First-principles data

Hf2TiSiO8 in I-4m2, tetragonal; GGA-PBE (remark: doubtful: it includes the strain energy of another functional's geometry); mixing enthalpy with respect to I41/amd HfSiO4 and I41/amd HfTiO4 8.663 meV/atom